formula, symmetry, theory, frequency of the strongest IR mode [cm⁻¹], intensity of the strongest infrared line [km/mol], infrared intensity sum [km/mol], highest infrared-active longitudinal optical mode frequency [cm⁻¹]
Li2CoSnS4, Pc, r²SCAN and PBEsol+U, 341, 412, 2368, 410
monoclinic Cu2SiS3, Cc, r2SCAN, 339, 460, 1781, 578
Y3IrO6, "R-3, #148", r2SCAN, 411, 2215, 7640, 647
FeTh2Se5, "C2/c, #15", r²SCAN and HSE06, 137, 493, 2743, 228
BaLaCuS3, "Pnma, #62", r2SCAN, 183, 658, 2299, 294
Zn2(SeO3)F2, "Pnma, #62", r2SCAN, 706, 770, 3256, 827
K2MnTe2, Ibam, r²SCAN+rVV10 and HSE06, 177, 146, 484, 207
MgAl2GeN4, "I-42m, #121", r2SCAN, 647, 4241, 7636, 856
KCuAlF6, Pnma, r²SCAN and HSE06, 597, 365, 2365, 715
Y2FeSbO7, "Imma, #74", r²SCAN+U and HSE06, 394, 1580, 9782, 778
Mg2FeTa2O8, C2/c, r²SCAN+U and HSE06, 474, 1445, 11569, 862
C10H10LiNO3, "C2, #5", r²SCAN+rVV10 and r²SCAN, 1636, 479, 6386, 3192